{"formula": "gaseous Pb(NEtMe)2", "xc": "PBE0-D3(BJ)", "r(Pb-N) between the central atom and the ligand [Å]": 2.139, "IAO charge on the central Pb [e]": 0.66, "net atomic charge of the central lead atom by Bader partitioning [e]": 1.00}